First-principles data

crystal & symmetry & case & theory & remark & result \\
\hline
Mg$_{6}$STe$_{3}$Se$_{2}$ & C2/m & - & PBEsol & - & transverse sound velocity v$_{t}$ of the polycrystalline aggregate 2.901 km s⁻¹; Θ$_{D}$ (elastic) 338.6 K \\
Ti$_{4}$Zn & I4/mmm & neutral titanium vacancy (next to 8 Ti and 4 Zn), 25-atom cell & r2SCAN & - & DOS near E$_{F}$ (about ±0.4 eV) 1.095 states/eV per atom \\
AgGaO$_{2}$ & Pna2$_{1}$ & lead on the gallium site, 1 in 8 & HSE06 & doubtful: it includes the strain energy of another functional's geometry & substitution energy 3.99 eV \\
Ga$_{2}$Al$_{5}$As$_{7}$ & R3m & neutral arsenic vacancy (site 2 of 7), 42-atom cell, from the pure elements & AM05 & doubtful: it includes the strain energy of another functional's geometry & formation enthalpy 3.23 eV \\
LuSbI$_{6}$ & C2 & 2D slab, 2 layers & r²SCAN+D4 & - & cleaving energy 0.14 J m⁻² \\
Li$_{4}$HF$_{3}$ & Pm-3m & neutral fluorine vacancy, 32-atom cell & PBEsol+D3(BJ) & - & M$_{tot}$ per cell 1 μB; maximum spin magnetic moment on a single atom 0.112 μB \\
MgRuGa$_{2}$(010) & P2$_{1}$/c & 7.4 Å film & BEEF-vdW & - & WF 4.56 eV \\
Cd$_{6}$S$_{2}$Se$_{3}$Te & P31m & - & Stillinger-Weber (force field) & without LO-TO splitting & top zone-centre optical mode 356 cm^-1 \\
AgMnZrS$_{4}$ & Imma & - & MACE-MPA-0 (machine-learned potential) & not the ground state & Θ$_{D}$ (elastic) 239.7 K \\
Ba$_{2}$SrAl$_{2}$As$_{4}$ & C2/m & - & r²SCAN+D3(BJ) & - & CBM effective mass 0.32 m₀ \\
InGaAl4P2Sb4 & Cm & - & HSE06 & - & CBM effective mass 0.21 m₀ \\
In$_{2}$AlAs$_{3}$ & Pm & iron on the aluminum site (site 1 of 2), 1 in 4 & LAK & doubtful: it includes the strain energy of another functional's geometry & substitution energy 1.78 eV \\
Al6AsP5 & Cm & - & PBEsol & - & bulk modulus B$_{0}$ 84 GPa \\
CuCr2O4 & I41/amd & Ni substituting for Cu, 1 in 4 & r2SCAN & doubtful: the cells may differ in a second way, such as a distortion that only some of them made, so their differences needn't come from the stated change & substitution energy -0.04 eV \\
MgPb$_{2}$HgSe$_{4}$ & I-42m & - & HSE06 & - & ΔE$_{f}$ -0.58 eV atom⁻¹ \\
CaZn$_{2}$GaAl & I-4m2 & indium on the zinc site, 1 in 10 & HSE06 & - & substitution energy 0.05 eV \\
Si$_{5}$C & Cm & aluminum on the silicon site (site 3 of 10), 1 in 30 & PBEsol & - & DOS near E$_{F}$ (about ±0.4 eV) 0.100 states/eV per atom \\
Ti$_{5}$Al$_{2}$C$_{3}$ MAX phase & - & zinc on the aluminum site, 1 in 8 & HSE06 & - & DOS near E$_{F}$ (about ±0.4 eV) 0.269 states/eV per atom \\
LaScRhSi$_{2}$(100) & I-4m2 & 4.2 Å film & LDA & - & WF 2.92 eV \\
KHg$_{2}$AlS$_{4}$(100) & I222 & 12.8 Å film & LDA & - & ionization energy 6.12 eV \\
alpha-UOF$_{4}$ & - & chlorine on the fluorine site (site 3 of 3), 1 in 24 & HSEsol & - & calculated widest band gap in the vicinity of the Fermi level 3.846 eV; calculated energy separation between the highest filled and lowest empty states 3.846 eV \\
Pb2SnSTe2 & P3m1 & (11-20) surface, 6.6 Å film & HISS & - & ionization energy 4.94 eV \\
GdCo2B2 & - & (101) film, about 10 Å thick & r2SCAN & doubtful & WF 4.87 eV \\
HfCrAlC & P-6m2 & neutral native aluminum interstitial, 32-atom cell & HSE06 & - & DOS near E$_{F}$ (about ±0.4 eV) 0.243 states/eV per atom; spin polarisation near the Fermi level 9.30 %; maximum spin magnetic moment on a single atom 2.359 μB \\
1T-HfS2 & P-3m1 & Rh substituting for Hf, 1 in 9 & r²SCAN+D3(BJ)-ATM & - & substitution energy 5.09 eV \\
Rh$_{3}$Zn$_{2}$Sb(11-20) & P-3m1 & 6.5 Å film & r2SCAN & - & WF 4.75 eV \\
YWN$_{3}$(100) & Ama2 & 5.6 Å film & LDA & - & ionization energy 4.34 eV \\
Hf2GaC & R-3m & - & rev-vdW-DF2 & - & calculated band-gap energy 0.00 eV \\
IrSnS$_{4}$ & P2/m & - & r²SCAN-L & doubtful: the cells may differ in a second way, such as a distortion that only some of them made, so their differences needn't come from the stated change & calculated band-gap energy 0.00 eV \\
Ti$_{3}$Bi(101) & I4/mcm & 11.8 Å film & HSE06 & - & DOS near E$_{F}$ (about ±0.2 eV) 0.510 states/eV per atom \\
Ta$_{3}$NbV$_{2}$C$_{3}$ & Cm & neutral tantalum vacancy (site 3 of 3), 27-atom cell, from the pure elements & PBEsol & - & formation enthalpy 5.19 eV \\
NiRh$_{2}$S$_{4}$ & I4$_{1}$/amd & cobalt on the nickel site, 1 in 4 & HSE06 & - & substitution energy 0.64 eV \\